Simulation summary

| Formula | System | Method | Remark | Transition-state energy referenced to the vapour-phase reactant [eV] |
|---|---|---|---|---|
| reaction Ru(Me-amd)2(CO)2* → Ru(Me-amd)2(CO)* + CO* on Ru(0001) precovered with 23.9 B per nm² | 1.59 nm² cell, Me-amd: N,N'-dimethylacetamidinate | optB88-vdW//rev-vdW-DF2 | the same calculation in rev-vdW-DF2 missed its lab check on clean surfaces' barriers; the barrier may be too high, as the path starts above the reactants' lowest state; the surface itself rearranges; the search may have missed a lower arrangement of the layer | -0.09 |